ωB97M-V//ωB97X-D3(BJ) gives gaseous GeMe3Cl (name: chlorotrimethylgermane) (remark: not checked against measurements) an IP_vert of 10.29 eV and an IE_ad of 9.53 eV.